Computed values

[r2SCAN] rutile TiO2 in P4_2/mnm, substitutional Re on the Ti site, net magnetization 2 μB (q = +1), 3 μB (q = 0), metastable geometry for q = +1 (remark: depends on the cell's size): total mass-weighted distortion ΔQ (+1/0) = 1.47 amu^½ Å, maximum atomic displacement between charge states +1 and 0 = 0.07 Å
[rev-vdW-DF2//r2SCAN+rVV10] rutile SnO2(110) fluorinated to a coverage of 9.3 F atoms/nm², reaction Sn* + 4 F* + 2 PEt3(g) → Sn vacancy + SnF4(PEt3)2(g) at a top Sn atom (originally bonded to 5 O and 1 F), periodic surface cell, 1.29 nm² in area (remark: not checked against measurements; sensitive to the slab's thickness): overall reaction energy per removed atom = 2.01 eV
[PBEsol on r2SCAN+rVV10 geometries] a free-standing (111) film of 6 cation layers cut from polar orthorhombic (Pca21) HfO2, polar axis c, with 1 × (OH⁻ added on the positive face and H⁺ added on the negative face), doped with 1 Ti for Hf per 45 Å² cell, dopants in the middle layers (remark: not checked against measurements; sensitive to the arrangement of H; its sign can depend on which middle layer the dopants took): vacuum-level step change ΔΔE_vac (doped minus undoped, positive minus negative side of the polarisation) = -0.07 eV
[PBEsol] Pbcn HfO2 with 1.56% of the O sites vacant (uncompensated), in-plane lattice fixed to that of the (001)-oriented polar phase under 0% biaxial strain, own lowest-energy orientation, Hf32O63 supercell (remark: not checked against measurements): smallest pseudocubic lattice constant = 5.017 Å, pseudocubic lattice parameter b_pc, with a_pc ≤ b_pc ≤ c_pc = 5.227 Å, largest of the three pseudocubic cell lengths = 5.606 Å
[PBEsol on HSE06 geometries] zircon (ZrSiO4), F–Y defect pair (F_O–Y_Zr), charge +1, spin 1/2, about C1 symmetry, nucleus: O with 1 Si at 1.66 Å and 2 Zr at 2.23 to 2.28 Å, 2.44 Å from the atom with the most spin (remark: the sign means little, as η is near 1): ¹⁷O quadrupolar coupling constant C_Q = 2.69 MHz
[r2SCAN] hafnium interstitial in amorphous Ru46W28N26, relaxed from the largest voids, site-averaged (remark: a learned potential made the glass): q_Bader(Hf) at the lowest-barrier saddle point = 1.99 e, Bader volume of Hf at the saddle point of the lowest-barrier hop = 11.9 Å^3, magnetic moment on Hf at the transition state for the lowest-energy-barrier hop = 0 μ_B, NN distance of Hf (saddle point, lowest-barrier hop) = 2.10 Å
[r2SCAN] an O vacancy with added 2 H near the interface of amorphous HfO2 on amorphous Al2O3, 0.1 Å into the amorphous Al2O3 from interface 1 (remark: one site in one model; the defect moves or rebonds away from this site; a lower structure may be missing; the passivant doesn't stay bonded at the defect; its depth differs with its charge; not checked against measurements): E_bind (>0 if bound) with respect to 2 separate H_i at 5.8 Å inside a-HfO2, E_F at the a-HfO2 valence-band maximum = -1.53 eV, energy gained by binding 2 separate interstitial H atoms from 5.8 Å into a-HfO2 (positive if bound), E_F at the middle of the a-HfO2 band gap = -1.53 eV
[RPBE//rev-vdW-DF2] the reaction Pt(CO)* → Pt* + CO* on Pt(111): forward barrier E_a,fwd, referenced to the adsorbed reactant = 0.84 eV
[r2SCAN] rhombohedral BaTiO3, substitutional Ta on the Ti site: net atomic charge of Ta from Bader analysis, defect charge state +1 = 2.97 e
[rev-vdW-DF2] AlCl3 adsorbate on gamma-TiAl(110) (Al termination) precovered with Br at 7.3 nm⁻², slab area 1.37 × 10⁻¹⁴ cm² per cell (remark: the surface itself rearranges; an adsorbed state may be short-lived; the layer has a lower arrangement that the search missed; may include a further rebuilding of the surface): smallest bond length between Cl of the adsorbate and Al of the surface = 2.42 Å, max. Al-Cl bond length (adsorbate) = 2.24 Å
[ωB97M-V/SMD//B3LYP-D4] first intermediate in the aqueous cleavage of the Si-O bond of Si(CH3)F2-OSiH3 (a cluster model of a low-k organosilicate) by HF2⁻, 3 further explicit waters, etchant at 1 mol/L, associative path; at this point: adduct: WBI of the Si–O bond to the leaving group = 0.66, intrinsic atomic orbital (IAO) charge on the Si center = 1.90 e, IAO partial charge of the leaving oxygen atom = -1.00 e
[r2SCAN molecular dynamics] TiN(111), with a full layer of NH in the places of the next N, one impact of a neutral 25 eV Ar atom, incident along the normal, on a line that passes 1.44 Å from H 1.0 Å above the top and 1.54 Å from H 1.0 Å above the top, slab at 0 K (remark: not checked against measurements; one trajectory, not a mean): exit energy of the reflected Ar = 3.77 eV, E_f/E_i of the scattered Ar = 15.1 %, exit angle of the scattered Ar from the surface normal = 10 °, deflection angle of the reflected Ar from its incoming direction = 170 °
[CCSD(T)//ωB97X-D3(BJ)] exchange reaction Zr(CH3)F3(g) + Al(CH3)3(g) → Zr(CH3)2F2(g) + Al(CH3)2F(g) (remark: not checked against measurements): 298 K reaction enthalpy = 23.4 kJ mol⁻¹
[TASK on r2SCAN+rVV10 geometries] ferroelectric o-phase (Pca21) HfO2 (111) layer between two grounded Ru (0001) contacts, 6 cation planes thick, hcp Ru strained to fit the film, abrupt single-domain model, polarization counted from cubic fluorite, with 1/2 O removed for each outermost cation at its top interface, polarized away from the top interface (remark: not checked against measurements): E_z in the film (+z along the out-of-plane polarization) = 2.9 MV/cm
[optB88-vdW//rev-vdW-DF2] the reaction Ni(CH2CHCH2)2(g) + 2 SiH3N(CH3)2(g) → NiSi2(s) + CH3CHCH2(g) + 2 HN(CH3)2(g) + CH2CCH2(g) + 2 H2(g) (remark: this method missed its lab check, putting depositions too far uphill): electronic energy change of the reaction, ΔE = -0.33 eV, Gibbs free energy of reaction at 200 °C and 1 bar partial pressure of each gas = -2.19 eV, Gibbs free energy of reaction at 300 °C and 1 bar partial pressure of each gas = -2.58 eV, Gibbs free energy of reaction at 400 °C and 1 bar partial pressure of each gas = -2.96 eV
[LAK on r2SCAN geometries] amorphous InGaZnO4 with a low mass density of 5.24 g cm⁻³, Ga atom (bonded to 4 O; 2.84 Å from the defect) at an O vacancy holding one H (charge -1; as H on metal; the missing O was bonded to 1 In, 1 Ga and 1 Zn; nearest metals Ga at 1.5 Å, Zn at 1.7 Å, In at 2.3 Å, Zn at 3.0 Å and Zn at 3.3 Å) (remark: such values missed their lab check; a learned potential made the glass; it may ionize in a larger cell; metals trap two of the electrons, and in HSE06 such forms are almost never as stable as charge +1; the sign means little, as η is near 1): ⁷¹Ga quadrupole coupling constant (C_Q) = 18.6 MHz
[LAK on r2SCAN geometries] amorphous In-Zn-O with In:Zn = 1:2, O atom (bonded to 4 Zn; 2.78 Å from the defect) at interstitial H (charge -1; as H on metal; nearest metals Zn at 1.9 Å, In at 1.9 Å, Zn at 1.9 Å, Zn at 3.2 Å and Zn at 3.2 Å) (remark: such values missed their lab check; a learned potential made the glass; usually not the lowest form at this charge; includes a lasting rearrangement of the glass): ¹⁷O quadrupolar coupling constant C_Q = 2.40 MHz
[G0W0@ωB97X-D3(BJ)//ωB97X-D3(BJ)] gaseous InMe(SiMe3), name: methyl(trimethylsilyl)indium (remark: not checked against measurements): binding energy of occupied level 1 counted down from the HOMO, degenerate levels counted once = 6.4 eV, binding energy of occupied level 2 counted down from the HOMO, degenerate levels counted once = 8.2 eV, binding energy of occupied level 3 counted down from the HOMO, degenerate levels counted once = 8.7 eV, binding energy of occupied level 4 counted down from the HOMO, degenerate levels counted once = 10.9 eV, binding energy of occupied level 5 counted down from the HOMO, degenerate levels counted once = 11.6 eV, binding energy of occupied level 6 counted down from the HOMO, degenerate levels counted once = 12.2 eV
[r2SCAN] amorphous In-Ga oxide (In:Ga = 2:1), O atom (bonded to 3 In and 1 Ga; 2.86 Å from the defect) at an O vacancy holding two H (charge +2; as one H on metal and a hydroxyl; the missing O was bonded to 2 In and 2 Ga; nearest metals Ga at 1.9 Å, In at 2.2 Å, In at 2.3 Å, Ga at 3.3 Å and Ga at 3.5 Å) (remark: such values missed their lab check; a learned potential made the glass): ¹⁷O quadrupolar coupling constant C_Q = -3.29 MHz, quadrupolar asymmetry = 0.41
[r2SCAN] cubic Y2O3, substitutional Cl on the O site, spin-polarized, total moment 0 μB at charge state +1 and 1 μB at charge state 0 (remark: the host also self-traps holes; from an extrapolated curve; such barriers missed their lab check, and real ones can be far lower): Marcus barrier height for hole trapping at the defect with charge 0 = 1.88 eV
[PBEsol on r2SCAN geometries] an extra Mn atom in amorphous Si2N2O, mean over cells' lowest sites (remark: not checked against measurements; a learned potential made the glass; the guest binds to a flaw of the glass in some cells; this method may prefer other sites): trap level E_t − E_v (+/0) = 1.20 eV
[LC-ωPBE-D3(BJ)/SMD//B3LYP-D4 with no outer waters] aqueous conversion of [Cu(C6H6NO6)(H2O)2]⁻ (octahedral, doublet, ligand bound by 1 amine N and 3 carboxyl O) to [Cu(C6H6NO6)(H2O)]⁻ (trigonal bipyramidal, doublet, ligand bound by 1 amine N and 3 carboxyl O), balanced by liquid water; ligand, in any protonation state: nitrilotriacetate (remark: not checked against measurements): standard ΔG at 25 °C = -11.5 kJ mol⁻¹
[r2SCAN] cubic Al3Sc in Pm-3m, L1_2 structure, uniaxial compression along [111], all other stress components relaxed: (V − V_0)/V_0 at 0.8% strain in compression = -0.6 %, (V − V_0)/V_0 at 2% strain in compression = -1.4 %, (V − V_0)/V_0 at 4% strain in compression = -2.6 %, (V − V_0)/V_0 at 6% strain in compression = -3.6 %, (V − V_0)/V_0 at 8% strain in compression = -4.5 %, (V − V_0)/V_0 at 10% strain in compression = -5.5 %
[LAK on r2SCAN geometries] amorphous 4:2:3 indium-gallium-zinc oxide, In atom (neighbours O at 2.07, 2.12 and 2.20 Å; H at 1.91 Å; nearest metal Zn at 2.66 Å; 1.9 Å from the defect) with the most spin in its sphere at an O vacancy holding one H (charge 0; as H on metal; the missing O was bonded to 2 In and 1 Zn; nearest metals Zn at 1.9 Å, In at 1.9 Å, In at 2.9 Å, In at 2.9 Å and Ga at 3.2 Å) (remark: a learned potential made the glass; this form is never the stable one in HSE06): s-orbital spin population in the atom's PAW sphere = 0.096 electrons, p contribution to the atom's net spin in its projector augmented-wave (PAW) sphere = 0.096 electrons, atomic d spin population ρ_d within the PAW radius = 0.006 electrons